Computed values

Calculations on V_Cu⁰ in rhombohedral CuLi₃Cl₄ (space group R3m, rhombohedral) (pure-element reservoirs, 32-atom supercell) with WC (remark: doubtful: it includes the strain energy of another functional's geometry) yield a defect formation energy of -0.1 eV.
With DFT-HSE06, we obtain for V_Pt⁰ (4-fold site) in tetragonal Sn₄Pt₃La₂Mg (space group P-4m2, tetragonal) (pure-element reservoirs, 30-atom supercell) (remark: doubtful: it includes the strain energy of another functional's geometry) a defect formation energy of 2.5 eV.